Computed values

rSCAN run on CdZnPb (P-6m2), at 8 GPa finished: density of states within about 0.2 eV of the Fermi level = 0.382 states/eV per atom
PBEsol run on IrPtCu6 (P-6m2, no. 187) finished: density of states within about 0.2 eV of the Fermi level = 0.614 states/eV per atom